First-principles data

We ran DFT (PBEsol) on Ti2TaMoSi4 in Pmm2 and found that its formation enthalpy is -0.47 eV atom⁻¹.